DFT results

Within r2SCAN+rVV10, one Ar atom in a-TiSi2O6 (at one cell's bottleneck, in a ring of 2 Ti, 4 Si and 6 O atoms, centred 2.19 Å from the nearest atom of the undisturbed glass, closest contact Ar to O 2.67 Å, at the transition state) (remark: a learned potential made the glass; bonds of the glass change) is found to have an Ar Bader charge of -0.01 e, a maximum displacement magnitude among the glass matrix atoms of 0.71 Å and a distortion energy of the glass matrix of 0.51 eV.
Within r2SCAN+rVV10, one Ar atom in a-Na2Si2O5 (static structure, most stable location in one simulation box, center-to-nearest-atom distance in undisturbed glass: 2.63 Å, shortest contact: Ar···Na 2.80 Å) (remark: a learned potential made the glass) is found to have an Ar Bader charge of -0.02 e, a maximum displacement magnitude among the glass matrix atoms of 0.26 Å and a distortion energy of the glass matrix of 0.09 eV.
Ar at an interstitial site in TiSi2 (space group Cmcm) (a further low-energy defect structure, host Si dislodged to an off-lattice position by Ar taking its site, 2 Ti and 7 Si around the Ar atom, which lies 0.69 Å from the closest ideal Si site) was studied in r²SCAN, where its Bader charge on Ar equals -0.30 e and its argon atomic volume V from Bader partitioning equals 14.4 Å^3.
one argon atom introduced into the amorphous TiSi structure (in one cell, at the most stable site, with nearby atoms Ti 2.58, Ti 2.60, Si 2.81, Si 2.83, Ti 3.15, Ti 3.25 Å away) was studied in r²SCAN (remark: a most stable site has a host atom moved to another place, and a lower one may have been missed; a learned potential made the glass), where its Ar Bader charge equals -0.20 e, its approx. partial volume V_Ar equals 38.8 Å^3 and its maximum host-atom displacement (Si atom) equals 1.96 Å.
Within r²SCAN, one argon atom introduced into the amorphous Ta36Si14N50 structure (in one cell, at the highest saddle of the easiest endless path, with nearby atoms N 2.44, N 2.45, Ta 2.48, Ta 2.55, Si 2.59, N 2.63, Si 2.67, N 2.74, N 2.76, Ta 2.95, Ta 3.01 Å away) (remark: a learned potential made the glass) is found to have an Ar Bader charge of -0.17 e, an approx. partial volume V_Ar of 15.6 Å^3 and a maximum host-atom displacement (Si atom) of 0.95 Å.